Computed values

SSiY2(1 0 1) slab (space group I41/amd), 10.1-Å-thick slab by HSE06 (remark: doubtful: it includes the strain energy of another functional's geometry) => surface energy 1.3 J/m2